Simulation summary

[r²SCAN+rVV10] Br3 Mn1 (space group R3, rhombohedral): mean electron effective mass = 1.51 m_e
[r²SCAN, of the electrons alone, at long wavelengths] Na5Mg2AlF12 (space group R3): refractive index = 1.365, birefringence = 0.001
[r²SCAN, calibrated] Ni2SnAs (space group P-6m2), element: Sn: isomer shift of ¹¹⁹Sn = 1.86 mm/s
[linear response in r²SCAN] Ac3Rh2Au2 (space group Cmmm): electron-phonon coupling λ in r2SCAN = 0.63
[r²SCAN+rVV10] Cu1 Hf1 Si2 (space group P4/nmm, tetragonal): spin polarisation of the current, negative for the minority spin = 0.0 %, root-mean-square Fermi velocity = 5.84 10⁵ m/s, lowest plasma frequency of any direction = 3.74 eV, resistivity times mean free path = 15.0 10⁻¹⁶ Ω m², resistivity times mean free path, along the best axis = 13.2 10⁻¹⁶ Ω m², resistivity times mean free path, along the worst axis = 20.6 10⁻¹⁶ Ω m²
[r²SCAN, averaged at 300 K] Ag2SrSnS4 (space group I222): mean hole mass = 0.457 mₑ
[HSE06] B1 Li1 O4 Si1 (space group I-4, tetragonal): calculated band gap = 8.6 eV
[r²SCAN] K1 Ni2 Po2 (space group I4/mmm, tetragonal) (remark: the magnetic order is undecided): largest atomic moment = 0.66 μB, magnetisation = 0.00 T, size of the spin polarisation at Fermi level = 0.0 %, lead of parallel spins over the best other order = -1 meV per magnetic atom
[r²SCAN] Cu1 Na1 O1 (space group I4/mmm, tetragonal): net magnetic moment = 0.0 μB/atom
[r²SCAN+rVV10, averaged at 300 K] I6 Li2 Te1 (space group R-3, rhombohedral): mean hole mass = 1.81 mₑ
[r²SCAN] Al1 Ca1 Si1 (space group I4_1md, tetragonal): density = 2.39 g/cm³, energy above competing phases = 13 meV/atom, cohesive energy = 3.88 eV/atom, states at Fermi level = 0.35 per eV per atom
[PBEsol] Al6 Li7 Sc7 (space group P4/mmm, tetragonal): formation energy = -0.3 eV/atom